DFT results

At the r²SCAN level, BaCrB₃O₇ (No. 67) shows a magnetic moment of 0.2 μB/atom.
According to GGA-PBE, CdMnS₂ (No. 156) (remark: not the ground state) has a magnetic moment of 1.2 μB/atom.
According to PW91, TiVO₄ (No. 7) (-3% biaxial strain in the (010) plane) has a magnetic moment of 0.2 μB/atom.
At the GGA-PBE level, BaCo₂Bi₂O (No. 123) (-2.25% biaxial strain in the (001) plane, other dimensions held) shows a magnetic moment of 0.5 μB/atom.
At the PBE+U level, K₄NiCr₂O₆ (No. 12) shows a magnetic moment of 0.0 μB/atom.
At the r²SCAN level, Na₂ZnCoF₇ (No. 46) shows a magnetic moment of 0.0 μB/atom.
At the GGA-PBE level, BaMnSb₂ (No. 139) (-1% biaxial strain in the (001) plane) shows a magnetic moment of 0.0 μB/atom.
At the r²SCAN level, MnFe₃N (No. 123) shows a magnetic moment of 2.2 μB/atom.
According to r²SCAN+rVV10, a free-standing 2D crystal of VSeTe (+2% uniaxial strain along a shortest lattice vector) has a magnetic moment of 0.3 μB/atom.
At the GGA-PBE level, HfVO₄ (No. 65) (-1% uniaxial strain along [001]) shows a magnetic moment of 0.2 μB/atom.
According to WC, Ba₂RuTaO₆ (No. 123) has a magnetic moment of 0.1 μB/atom.
At the GGA-PBEsol level, FeSb (No. 63) (+1% biaxial strain in the (001) plane, other dimensions held) shows a magnetic moment of 0.0 μB/atom.
At the WC level, NiAuCo₂In₂ (No. 156) shows a magnetic moment of 0.3 μB/atom.
According to LDA, a free-standing 2D crystal of Ge₂MoCrTe₆ (-1% biaxial strain in its plane) has a magnetic moment of 0.6 μB/atom.
At the GGA-PBEsol level, CrTi₃ZrN₅ (No. 107) shows a magnetic moment of 0.2 μB/atom.
At the r²SCAN level, Mn2PI (P3m1) shows a magnetic moment of 0.0 μB/atom.
According to r²SCAN+rVV10, Fe₄Co₃Mn (No. 229) has a magnetic moment of 2.4 μB/atom.
According to GGA-PBEsol, Ba4Co2P3Cl3 (C2/m) has a magnetic moment of 0.3 μB/atom.
According to HSE, CuCrO₂ (No. 12) has a magnetic moment of 0.0 μB/atom.
According to LDA, a free-standing 2D crystal of VTe₂ (on the lattice of MoTe2) has a magnetic moment of 0.3 μB/atom.
According to GGA-PBE, CoAg₃ (No. 187) has a magnetic moment of 0.4 μB/atom.
According to LDA, Mn2FePtNi4 (Pmm2) has a magnetic moment of 1.2 μB/atom.
According to GGA-PBE, rhombohedral BiFeO3 (R3c) (-0.75% biaxial strain in the (0001) plane) has a magnetic moment of 0.0 μB/atom. As measured, BiFeO3 (perovskite) has a saturation moment per atom of 0.01 μB (in a saturating field, 5 K, weak ferromagnetism of canted antiferromagnet, epitaxial film, SQUID magnetometry).
At the LDA level, Pr₂O₂Se (No. 164) shows a magnetic moment of 0.8 μB/atom.